Computed values

La2MnIr2 (Immm), 193Ir Mössbauer resonance / r2SCAN meta-GGA / nuclear quadrupole splitting of Ir 5.12 mm/s / electric field gradient (EFG) Vzz at iridium nuclei 28.8 ×10²¹ V/m² / quadrupole asymmetry parameter for iridium 1